Within r2SCAN, orthorhombic ScNi2SiB2 [Cmmm, no. 65] is found to have a magnetic moment per atom of 0.0 μ_B/atom.

triclinic Mo7Si3 [P1, no. 1] was studied in r2SCAN, where its magnetic moment per atom equals 0.0 μ_B/atom.

monoclinic Li11Cr3Ti4O18 [C2/m, no. 12] was studied in r2SCAN+U (remark: the magnetic order is undecided), where its magnetic moment per atom equals 0.1 μ_B/atom.

Within r2SCAN+U, Mo3O5 [C2/m] is found to have a magnetic moment per atom of 0.0 μ_B/atom.

Within r2SCAN+rVV10, rhombohedral Ag2GaIO6 [R3, no. 146] is found to have a magnetic moment per atom of 0.0 μ_B/atom.

hexagonal Zr2TaN3 [P63/mmc, no. 194] was studied in r2SCAN, where its magnetic moment per atom equals 0.0 μ_B/atom.

tetragonal TiV5Ga2 [P42/mcm, no. 132] was studied in r2SCAN, where its magnetic moment per atom equals 0.0 μ_B/atom.

Within r2SCAN, orthorhombic TlPd2TiO5 [Pmma, no. 51] is found to have a magnetic moment per atom of 0.0 μ_B/atom.

Within r2SCAN, hexagonal CaMg5Bi3 [P63/mmc, no. 194] is found to have a magnetic moment per atom of 0.0 μ_B/atom.

Within r2SCAN, GeRu2O6 [P-421m] is found to have a magnetic moment per atom of 0.0 μ_B/atom.

YCu5S4 [P-1] was studied in r2SCAN+rVV10, where its magnetic moment per atom equals 0.0 μ_B/atom.

Within r2SCAN+U, VO(OH) [Pnma] is found to have a magnetic moment per atom of 0.5 μ_B/atom.

monoclinic Mo4Ir5Ge [C2/m, no. 12] was studied in r2SCAN, where its magnetic moment per atom equals 0.0 μ_B/atom.

tetragonal HfMoO4 [I41/a, no. 88] was studied in r2SCAN+U, where its magnetic moment per atom equals 0.3 μ_B/atom.

orthorhombic AgAsS [Pnma, no. 62] was studied in r2SCAN+rVV10, where its magnetic moment per atom equals 0.0 μ_B/atom.

monoclinic Fe3TeI4 [Pc, no. 7] was studied in r2SCAN+U+rVV10, where its magnetic moment per atom equals 0.0 μ_B/atom.

monoclinic Na2CeO3 [C2/c, no. 15] was studied in HSE06, where its magnetic moment per atom equals 0.0 μ_B/atom.

MnScN2 [P-4b2] was studied in r2SCAN, where its magnetic moment per atom equals 0.0 μ_B/atom.

orthorhombic W2RuSi3 [Pma2, no. 28] was studied in r2SCAN, where its magnetic moment per atom equals 0.0 μ_B/atom.

Within r2SCAN, tetragonal ordered BeTe0.5Se0.5 [I-42d, no. 122] is found to have a magnetic moment per atom of 0.0 μ_B/atom.

Within r2SCAN, Ni3Al4 [I4/mmm] is found to have a magnetic moment per atom of 0.0 μ_B/atom.

Within r2SCAN, monoclinic MoCrAl2Ge2 [C2, no. 5] is found to have a magnetic moment per atom of 0.3 μ_B/atom.

monoclinic CaAlO2 [P21/c, no. 14] was studied in r2SCAN, where its magnetic moment per atom equals 0.0 μ_B/atom.

monoclinic SrY3HfN5 [P21/m, no. 11] was studied in r2SCAN+rVV10, where its magnetic moment per atom equals 0.0 μ_B/atom.